First-principles data

Task: estimate the r2SCAN+rVV10 result for Be2Br3Cl2K [C2].
Answer: density 3.03 g/cm³, energy above competing phases 7 meV/atom and cohesive energy 3.55 eV/atom